First-principles data

Within DFT (PBEsol), ordered Mg0.75Hg0.25Te (space group P-43m) (+1.5% uniaxial strain along [001]) is found to have a volume per atom of 33.7 Å³/atom.
BaSr2Cd2O5 (space group C2/m) was studied in HISS+SOC, where its calculated energy band gap equals 4.06 eV.